1. bare Pt(111), surface Pt atom (bonded to 9 Pt, and to F of the adsorbate; 0.1 Å above the adsorbate-free surface's top heavy atom) beside the adsorbed product of the step WF6 → WF5* + F*, coverage 0.94 per nm²: PBEsol ΔSCF on r²SCAN+rVV10 geometries (remark: its lab check passed, but had no case like this; the program warned about the relaxation's electronic state; the product may have lower forms) binding energy of the Pt 4f7/2 photoemission line (zero at the Fermi level, calibrated using one measured line) 71.44 eV, Pt 4f7/2 CLS relative to the substrate component 0.38 eV
2. clean Co(0001) surface, Pt atom (bonded to 7 C) of intact adsorbed Pt(MeCp)Me3, coverage 1.19 × 10¹⁴ cm⁻²: PBEsol ΔSCF on r²SCAN+rVV10 geometries (remark: its lab check passed, but had no case like this; its calibration, in a metal, may not carry over; at best metastable, as a reacted form is lower; a charge-transfer final state, so the main line may lie higher; less sure for a transition metal in a compound) binding energy of the Pt 4f7/2 photoemission line (zero at the Fermi level, calibrated using one measured line) 73.09 eV